First-principles data

crystal	symmetry	system	functional	remark	result
tetragonal LaMo2Si2C	#123	+0.8% [110] uniaxial strain	PBEsol+DMFT	-	max. long-lived d moment (PM state) 0.117 μ_B; maximum instantaneous local moment of a d shell 1.724 μ_B; mass enhancement m*/m 1.111
rhombohedral Ru2Pt	#155	-	PBEsol+DMFT	-	max. long-lived d moment (PM state) 0.171 μ_B; maximum instantaneous local moment of a d shell 1.603 μ_B; mass enhancement m*/m 1.184
cubic NiCuTe	#216	under 5 GPa	PBEsol+DMFT	-	max. long-lived d moment (PM state) 0.060 μ_B; maximum instantaneous local moment of a d shell 0.916 μ_B; mass enhancement m*/m 1.169
cubic ScIrCoGa	#216	-	PBEsol+DMFT	-	max. long-lived d moment (PM state) 0.183 μ_B; maximum instantaneous local moment of a d shell 1.432 μ_B; mass enhancement m*/m 1.384
rhombohedral Nb3WS8	#166	-	PBEsol+DMFT	-	max. long-lived d moment (PM state) 0.173 μ_B; maximum instantaneous local moment of a d shell 1.680 μ_B; mass enhancement m*/m 1.078
T′-phase La2CuO4	-	+2% (001) biaxial strain, out-of-plane dimension fixed	PBEsol+DMFT	doubtful: the run may have ended in a false, metastable or unconverged electronic or spin state	max. long-lived d moment (PM state) 0.085 μ_B; maximum instantaneous local moment of a d shell 0.646 μ_B; mass enhancement m*/m 1.149
tetragonal Cu2MnSiSe4	#121	+1.6% (001) biaxial strain, out-of-plane dimension fixed	PBEsol+DMFT	-	max. long-lived d moment (PM state) 4.839 μ_B; maximum instantaneous local moment of a d shell 4.856 μ_B
monoclinic Cu2NiSiO4	#10	-0.8% [001] uniaxial strain	PBEsol+DMFT	-	max. long-lived d moment (PM state) 1.868 μ_B; maximum instantaneous local moment of a d shell 1.905 μ_B
Ti2Se	P63/mmc	-	PBEsol+DMFT	-	max. long-lived d moment (PM state) 0.126 μ_B; maximum instantaneous local moment of a d shell 1.631 μ_B; mass enhancement m*/m 1.216
Sc2PdZn	P4/mmm	-	PBEsol+DMFT	-	max. long-lived d moment (PM state) 0.000 μ_B; maximum instantaneous local moment of a d shell 0.746 μ_B; mass enhancement m*/m 1.003
Ti2WMoS2Se6	Pmm2	-1% biaxial strain in the (010) plane	PBEsol+DMFT	-	max. long-lived d moment (PM state) 0.194 μ_B; maximum instantaneous local moment of a d shell 1.759 μ_B; mass enhancement m*/m 1.082
WC-type NbN	P-6m2	-	PBEsol+DMFT	-	max. long-lived d moment (PM state) 0.068 μ_B; maximum instantaneous local moment of a d shell 1.566 μ_B; mass enhancement m*/m 1.075
monoclinic Ru2CoNi2	#12	-	PBEsol+DMFT	-	max. long-lived d moment (PM state) 1.216 μ_B; maximum instantaneous local moment of a d shell 1.738 μ_B; mass enhancement m*/m 2.520
tetragonal TaNbW3	#107	-	PBEsol+DMFT	-	max. long-lived d moment (PM state) 0.078 μ_B; maximum instantaneous local moment of a d shell 1.705 μ_B; mass enhancement m*/m 1.014
La2Co2SnSi	P4mm	-	PBEsol+DMFT	-	max. long-lived d moment (PM state) 0.689 μ_B; maximum instantaneous local moment of a d shell 1.534 μ_B; mass enhancement m*/m 2.278
tetragonal SrCa2LaNi	#123	ε_biax = -1.5% in the (100) plane	PBEsol+DMFT	-	max. long-lived d moment (PM state) 0.004 μ_B; maximum instantaneous local moment of a d shell 0.923 μ_B; mass enhancement m*/m 1.022
Zr2TiAu	P4/mmm	-	PBEsol+DMFT	-	max. long-lived d moment (PM state) 0.084 μ_B; maximum instantaneous local moment of a d shell 1.641 μ_B; mass enhancement m*/m 1.048
trigonal W2CrSi2C5	#156	-	PBEsol+DMFT	-	max. long-lived d moment (PM state) 1.013 μ_B; maximum instantaneous local moment of a d shell 2.115 μ_B; mass enhancement m*/m 1.693
Nb2Co	I4/mcm	-	PBEsol+DMFT	-	max. long-lived d moment (PM state) 0.105 μ_B; maximum instantaneous local moment of a d shell 1.746 μ_B; mass enhancement m*/m 1.171
Z phase (TaCrN)	-	ε_biax = +0.5% in the (100) plane	PBEsol+DMFT	-	max. long-lived d moment (PM state) 0.130 μ_B; maximum instantaneous local moment of a d shell 1.876 μ_B; mass enhancement m*/m 1.202
Heusler Co2MnGa	Fm-3m	+1.6% uniaxial strain along [110], other dimensions held	PBEsol+DMFT	-	max. long-lived d moment (PM state) 3.318 μ_B; maximum instantaneous local moment of a d shell 3.524 μ_B
orthorhombic MnFe2Sn3	#65	-	PBEsol+DMFT	-	max. long-lived d moment (PM state) 2.900 μ_B; maximum instantaneous local moment of a d shell 3.193 μ_B
tetragonal Zr2Co	#140	-	PBEsol+DMFT	-	max. long-lived d moment (PM state) 0.159 μ_B; maximum instantaneous local moment of a d shell 1.443 μ_B; mass enhancement m*/m 1.130
cubic TiRuAl2	#216	-	PBEsol+DMFT	-	max. long-lived d moment (PM state) 0.077 μ_B; maximum instantaneous local moment of a d shell 1.615 μ_B
cubic Nb6SbAl	#200	-	PBEsol+DMFT	-	max. long-lived d moment (PM state) 0.147 μ_B; maximum instantaneous local moment of a d shell 1.741 μ_B; mass enhancement m*/m 1.123
monoclinic NbMnTe4	#10	-	PBEsol+DMFT	-	max. long-lived d moment (PM state) 3.513 μ_B; maximum instantaneous local moment of a d shell 3.676 μ_B
monoclinic TaNb4W	#12	-	PBEsol+DMFT	-	max. long-lived d moment (PM state) 0.118 μ_B; maximum instantaneous local moment of a d shell 1.734 μ_B; mass enhancement m*/m 1.077
rhombohedral Bi2CrInO6	#146	-	PBEsol+DMFT	-	max. long-lived d moment (PM state) 2.925 μ_B; maximum instantaneous local moment of a d shell 3.058 μ_B
tetragonal Ti2Al3	#83	-	PBEsol+DMFT	-	max. long-lived d moment (PM state) 0.189 μ_B; maximum instantaneous local moment of a d shell 1.652 μ_B; mass enhancement m*/m 1.190
Pt2Mo-type MoNi2	-	ε_biax = -4.5% in the (001) plane	PBEsol+DMFT	-	max. long-lived d moment (PM state) 0.057 μ_B; maximum instantaneous local moment of a d shell 1.759 μ_B; mass enhancement m*/m 1.293
CuCrO2	Cmcm	+3% uniaxial strain along [100]	PBEsol+DMFT	-	max. long-lived d moment (PM state) 2.905 μ_B; maximum instantaneous local moment of a d shell 3.052 μ_B
rhombohedral NaLi2MoF6	#148	+1.5% [0001] uniaxial strain	PBEsol+DMFT	-	max. long-lived d moment (PM state) 2.879 μ_B; maximum instantaneous local moment of a d shell 2.970 μ_B